unsupported 8-cation-layer (101) slab cleaved from ferroelectric o-HfO$_{2}$ (Pca21), [001] polar axis, adsorbate-free, equilibrium in-plane lattice, areas and face polarity taken before relaxation / HSE06 on r2SCAN+rVV10 geometries (remark: not checked against measurements; the film left that phase as it relaxed, and what it became depends on the search; the k-mesh can miss a band edge) / ionization energy I at the face with positive polarization charge: 7.86 eV / ionisation energy at the polarisation's negative face: 7.87 eV / χ (P⁺ surface): 2.10 eV / EA of the negatively polarized surface: 2.11 eV / calculated E$_{gap}$ (counting any surface states): 5.76 eV